HfO8Si2Zr (space group No. 21), uniaxial [100] strain of +0.5% / GGA-PBE / lowest optical phonon at the zone centre (negative if imaginary): 76.74 cm⁻¹